Simulation summary

At the DFT-r2SCAN level, ReSeTe (P63mc) (remark: doubtful: it includes the strain energy of another functional's geometry) shows a formation energy per atom of 0.0 eV per atom. According to DFT-PBEsol, Cs2MgSi (Cmcm) has an isotropic aggregate VS of 1.325 km/s and a θD from elastic constants of 128.8 K. According to DFT-PBEsol, SrIr2In9 (P6/mmm) has a cell volume per atom of 24 Å3/atom. At the DFT-r2SCAN level, Ni3AuSn2 (P63/mmc) (under biaxial strain of +0.75% in the (0001) plane) shows a lattice parameter a of 5.139 Å, a c of 8.745 Å, a crystallographic density Dx of 10.14 g cm⁻³, a ⟨dNN⟩ of 2.594 Å, a minimum first-shell distance around Ni of 2.569 Å and a longest Ni–neighbour distance in the first coordination sphere of 2.642 Å. According to DFT-PBEsol, n-butane (C4H10) has a conduction-band effective mass of 2.13 m_e. At the DFT-HSE06 level, CrGaB2O6 (R-3) (up-up-down spin configuration) shows a net magnetic moment μ of 0.1 μ_B/atom. According to PET-OMAD-S+D3(BJ) (machine-learned potential), zinc sulfide (ZnS) (P42/mnm) has a formation energy per atom of -0.8 eV per atom. Experiment gives ZnS (sphalerite, F-43m) a formation enthalpy of -206 kJ/mol, or -1.068 eV/atom (298 K). At the PET-OMat-S (machine-learned potential) level, CuIn4MnSe8 (R3m) shows an elastic constant C44 of 14.74 GPa, a Poisson's ratio (Voigt–Reuss–Hill average) of 0.353, an aggregate compressional wave velocity VP of 3.701 km/s, an isotropic aggregate VS of 1.766 km/s and a θD from elastic constants of 201.3 K. At the DFT-PBEsol level, Au3BiSe4 (I-42m) shows a cell volume per atom of 27 Å3/atom. At the HSE03 level, La3Ru2Ge3 (C2/m) shows a DOS within ~0.2 eV of EF of 0.423 states/eV per atom. According to DFT-r2SCAN, BAlPSb (P-4m2) has a lattice parameter a of 3.740 Å, a c of 11.07 Å, a crystallographic density Dx of 4.084 g cm⁻³ and a ⟨dNN⟩ of 2.250 Å. According to vdW-DF-C09, Ir3Si (I4/mcm) has a DOS within ~0.2 eV of EF of 0.586 states/eV per atom. According to HSE03, anatase TiO2 (I41/amd) (remark: doubtful: it includes the strain energy of another functional's geometry) has a relative energy E_rel (reference: Pbcn structure) of -28.20 meV/atom. According to DFT-PBEsol, Zr3Ir2Cu (Cmmm) has a cell volume per atom of 17 Å3/atom. At the r²SCAN+D3(BJ) level, Ti2I5Br (Amm2) ((001)-plane biaxial strain: +3%, cell clamped out of plane) shows a half-trace of the in-plane stress tensor (compression negative) of 1.207 GPa. At the DFT-r2SCAN level, Ba2SrTi3O9 (Amm2) (under biaxial strain of -1.5% in the (010) plane) shows a calculated minimum direct band gap of 2.757 eV.